Ho4Se3 (holmium selenide) [R-3m, #166] by r²SCAN+rVV10 (remark: 4f moments left out) -> total magnetic moment per atom 0.0 μB/atom